transition-state theory on rev-vdW-DF2//r²SCAN+rVV10 predicts that bis(ethylcyclopentadienyl)ruthenium adsorbed on a full inhibitor layer of HCOOH (bound by HCOOH + NH2* → CHO2* + NH3; 4.3 per nm²) on amorphous Si₃N₄ with surface densities of 4.3 NH₂ and 4.3 NH per nm² (cell footprint 1.16 nm²) (remark: not checked against measurements; one patch of a glass that a learned potential made; the slab has a lower form; with estimated vibrations) has an Arrhenius E_a for molecular desorption at 250 °C of 0.87 eV, a log10 k_des (k_des in s⁻¹) for desorption of the intact molecule at 150 °C of 7.9, a log10 k_des (k_des in s⁻¹) for desorption of the intact molecule at 250 °C of 9.9 and a log10 k_des (k_des in s⁻¹) for desorption of the intact molecule at 350 °C of 11.2.